r2SCAN+D3(BJ) predicts that LiNbO3-type zinc metagermanate (R3c, #161) has a structural energy difference relative to the R-3 form of 60.47 meV atom⁻¹.
HSE06 predicts that CdSnO3 (R-3c) (remark: doubtful: it includes the strain energy of another functional's geometry) has a structural energy difference relative to the R-3 form of 34.41 meV atom⁻¹.
r2SCAN+rVV10 gives KTaF6 (Fm-3m) a structural energy difference relative to the R-3 form of 0.01 meV atom⁻¹.
HISS predicts that orthorhombic zinc metatitanate (Cmc21, #36) (remark: doubtful: it includes the strain energy of another functional's geometry) has a structural energy difference relative to the R-3 form of 58.80 meV atom⁻¹.